DFT results

Q: What does PET-OMat-S (machine-learned potential) give for Hf<sub>3</sub>Zr<sub>4</sub>ON<sub>6</sub> (space group P1, triclinic) (pair in the far arrangement)?
A: The pair interaction energy (negative = attractive) is 0.295 eV.